According to DFT (PBEsol), the (11-20) surface of GeTe2 [P-3m1] has a surface formation energy of 0.33 J/m2.
At the HSE06+D3 level, HfBr2 [P63/mmc] shows an average volume per atom of 23.0 A^3/atom.
According to r2SCAN meta-GGA, a (001)-oriented Al2PON3 surface [P21/m] has a surface formation energy of 1.44 J/m2.
At the DFT (PBEsol) level, ThNi2Si2 [I4/mmm] shows a crystal density of 8.70 g/cm3, a ΔE vs. competing phases of 20 meV/atom and a DOS at EF of 0.53 per eV per atom. Measurements on it find a density of 8.49 g/cm³ (ThCr2Si2 type, X-ray density, X-ray diffraction).